First-principles data

HgMgS2 in R3m, No. 160, holes | HSE06+SOC | highest power factor over relaxation time (300 K) 14 ×10¹⁰ W/(m K² s) | highest power factor over relaxation time (600 K) 30 ×10¹⁰ W/(m K² s) | highest power factor over relaxation time (900 K) 45 ×10¹⁰ W/(m K² s)
WMgSrBaO6 in F-43m, No. 216, electrons | HSE06+SOC | highest power factor over relaxation time (300 K) 24 ×10¹⁰ W/(m K² s) | highest power factor over relaxation time (600 K) 52 ×10¹⁰ W/(m K² s) | highest power factor over relaxation time (900 K) 63 ×10¹⁰ W/(m K² s)
KMgH3 in Pm-3m, electrons | HSE06+SOC | highest power factor over relaxation time (300 K) 2.5 ×10¹⁰ W/(m K² s) | highest power factor over relaxation time (600 K) 6.9 ×10¹⁰ W/(m K² s) | highest power factor over relaxation time (900 K) 12 ×10¹⁰ W/(m K² s)
pyrite platinum dinitride, holes | HSE06+SOC | highest power factor over relaxation time (with a coefficient of at least 100 microvolt per K, 300 K) 22 ×10¹⁰ W/(m K² s)
K2Ca(CO3)2 in R-3m, holes | r2SCAN+SOC | highest power factor over relaxation time (300 K) 9.1 ×10¹⁰ W/(m K² s) | highest power factor over relaxation time (600 K) 23 ×10¹⁰ W/(m K² s) | highest power factor over relaxation time (900 K) 30 ×10¹⁰ W/(m K² s)
calcium hafnium oxide in R-3, No. 148, electrons | HSE06+SOC | highest power factor over relaxation time (with a coefficient of at least 100 microvolt per K, 300 K) 2.8 ×10¹⁰ W/(m K² s)
half-Heusler BiNiY, holes | HSE06+SOC | highest power factor over relaxation time (300 K) 4.6 ×10¹⁰ W/(m K² s) | highest power factor over relaxation time (600 K) 12 ×10¹⁰ W/(m K² s) | highest power factor over relaxation time (900 K) 20 ×10¹⁰ W/(m K² s)
ZrMgN2 in I41/amd, No. 141, holes | HSE06+SOC | highest power factor over relaxation time (300 K) 9.9 ×10¹⁰ W/(m K² s) | highest power factor over relaxation time (600 K) 33 ×10¹⁰ W/(m K² s) | highest power factor over relaxation time (900 K) 68 ×10¹⁰ W/(m K² s)
AuLaBaSe2S in Cmcm, No. 63, holes | r2SCAN+SOC | highest power factor over relaxation time (with a coefficient of at least 100 microvolt per K, 300 K) 3.7 ×10¹⁰ W/(m K² s)
Ba3ZrTi2O9 in P-3m1, electrons | HSE06+SOC | highest power factor over relaxation time (300 K) 23 ×10¹⁰ W/(m K² s) | highest power factor over relaxation time (600 K) 64 ×10¹⁰ W/(m K² s) | highest power factor over relaxation time (900 K) 97 ×10¹⁰ W/(m K² s)
titanium orthosilicate in F-43m, No. 216, electrons | r2SCAN+SOC | highest power factor over relaxation time (300 K) 18 ×10¹⁰ W/(m K² s) | highest power factor over relaxation time (600 K) 27 ×10¹⁰ W/(m K² s) | highest power factor over relaxation time (900 K) 28 ×10¹⁰ W/(m K² s)
HgAs2 in P-3m1, No. 164, electrons | r2SCAN+SOC (remark: The undoped crystal's own electrons and holes change the coefficient by 10 μV/K or more up to 10¹⁸ per cm³ at 300 K, up to 10¹⁹ at 600 K and up to 10²⁰ at 900 K, and the second set's often at heavier doping and lower temperature too. Those values hang on the gap, and on giving electrons and holes the same relaxation time. r2SCAN usually makes a gap too narrow. HSE06 gives these bands a gap of 0.26 eV) | highest power factor over relaxation time (with a coefficient of at least 100 microvolt per K, 300 K) 14 ×10¹⁰ W/(m K² s) | highest power factor over relaxation time (with a coefficient of at least 100 microvolt per K, 600 K) 56 ×10¹⁰ W/(m K² s)
SiAsSe3 in R-3, No. 148, electrons | HSE06+SOC | highest power factor over relaxation time (300 K) 18 ×10¹⁰ W/(m K² s) | highest power factor over relaxation time (600 K) 42 ×10¹⁰ W/(m K² s) | highest power factor over relaxation time (900 K) 57 ×10¹⁰ W/(m K² s)
potassium tetrabromoplatinate in P4/mmm, No. 123, electrons | HSE06+SOC | highest power factor over relaxation time (300 K) 6.5 ×10¹⁰ W/(m K² s) | highest power factor over relaxation time (600 K) 19 ×10¹⁰ W/(m K² s) | highest power factor over relaxation time (900 K) 30 ×10¹⁰ W/(m K² s)
LiSbS2 in C2/c, holes | r2SCAN+SOC (remark: The undoped crystal's own electrons and holes change the coefficient by 10 μV/K or more up to 10¹⁸ per cm³ at 600 K and up to 10¹⁹ at 900 K, and the second set's often at heavier doping and lower temperature too. Those values hang on the gap, and on giving electrons and holes the same relaxation time. r2SCAN usually makes a gap too narrow. HSE06 gives these bands a gap of 0.92 eV) | highest power factor over relaxation time (with a coefficient of at least 100 microvolt per K, 600 K) 7.1 ×10¹⁰ W/(m K² s) | highest power factor over relaxation time (with a coefficient of at least 100 microvolt per K, 900 K) 15 ×10¹⁰ W/(m K² s)
zirconium triselenide in P21/m, No. 11, electrons | r2SCAN+SOC (remark: The undoped crystal's own electrons and holes change the coefficient by 10 μV/K or more up to 10¹⁸ per cm³ at 600 K and up to 10¹⁹ at 900 K, and the second set's often at heavier doping and lower temperature too. Those values hang on the gap, and on giving electrons and holes the same relaxation time. r2SCAN usually makes a gap too narrow. HSE06 gives these bands a gap of 0.93 eV) | highest power factor over relaxation time (300 K) 25 ×10¹⁰ W/(m K² s) | highest power factor over relaxation time (600 K) 61 ×10¹⁰ W/(m K² s) | highest power factor over relaxation time (900 K) 110 ×10¹⁰ W/(m K² s)
HgCu2GeSeS3 in Cm, No. 8, holes | HSE06+SOC | highest power factor over relaxation time (300 K) 14 ×10¹⁰ W/(m K² s) | highest power factor over relaxation time (600 K) 42 ×10¹⁰ W/(m K² s) | highest power factor over relaxation time (900 K) 71 ×10¹⁰ W/(m K² s)
ZnLi2GeS4 in Pc, No. 7, holes | HSE06+SOC | highest power factor over relaxation time (with a coefficient of at least 100 microvolt per K, 300 K) 9.1 ×10¹⁰ W/(m K² s)
spinel germanium(IV) nitride, electrons | r2SCAN+SOC | highest power factor over relaxation time (300 K) 8.9 ×10¹⁰ W/(m K² s) | highest power factor over relaxation time (600 K) 27 ×10¹⁰ W/(m K² s) | highest power factor over relaxation time (900 K) 51 ×10¹⁰ W/(m K² s)
cadmium thiogallate (CdGa2S4), electrons | HSE06+SOC | highest power factor over relaxation time (300 K) 2.0 ×10¹⁰ W/(m K² s) | highest power factor over relaxation time (600 K) 5.4 ×10¹⁰ W/(m K² s) | highest power factor over relaxation time (900 K) 9.7 ×10¹⁰ W/(m K² s)
AgRhGeS4 in Imma, holes | r2SCAN+SOC (remark: The undoped crystal's own electrons and holes change the coefficient by 10 μV/K or more up to 10¹⁹ per cm³ at 900 K, and the second set's often at heavier doping and lower temperature too. Those values hang on the gap, and on giving electrons and holes the same relaxation time. r2SCAN usually makes a gap too narrow. HSE06 gives these bands a gap of 1.52 eV) | highest power factor over relaxation time (with a coefficient of at least 100 microvolt per K, 300 K) 12 ×10¹⁰ W/(m K² s)
Bi4La2O9 in C2, No. 5, electrons | HSE06+SOC | highest power factor over relaxation time (300 K) 11 ×10¹⁰ W/(m K² s) | highest power factor over relaxation time (600 K) 23 ×10¹⁰ W/(m K² s) | highest power factor over relaxation time (900 K) 33 ×10¹⁰ W/(m K² s)
BaSb2O6 in P-31m, electrons | HSE06+SOC | highest power factor over relaxation time (300 K) 2.8 ×10¹⁰ W/(m K² s) | highest power factor over relaxation time (600 K) 7.6 ×10¹⁰ W/(m K² s) | highest power factor over relaxation time (900 K) 14 ×10¹⁰ W/(m K² s)
CdCuAgSiTe4 in I-4, No. 82, holes | HSE06+SOC | highest power factor over relaxation time (with a coefficient of at least 100 microvolt per K, 600 K) 16 ×10¹⁰ W/(m K² s) | highest power factor over relaxation time (with a coefficient of at least 100 microvolt per K, 900 K) 37 ×10¹⁰ W/(m K² s)